DFT results

Task: estimate the DD-r2SCANH result for rock-salt ClLi (Fm$\bar{3}$m, #225).
Answer: excess of the least direct gap over the band gap by DD-r2SCANH 0.00 eV

Task: estimate the r²SCAN result for CuGe$_4$P$_3$ (P222$_1$, #17).
Answer: formation energy -0.07 eV/atom

Task: estimate the r²SCAN result for SrMnP2 (Cmme).
Answer: magnetic moment 0.00 μB/atom

Task: estimate the r²SCAN result for Zr5RuSb3 (P63/mcm).
Answer: volume 21.3 Å³/atom